First-principles data

* KTlCdSiS4 [I222, no. 23]: mBJ calculated VBM–CBM gap 3.86 eV
* ZrSi2O6 [C2/c, no. 15], As atom occupying an O lattice site (site 3 of 3), 1/24 substitution: r2SCAN-L (remark: doubtful) calculated max. energy gap near EF 1.472 eV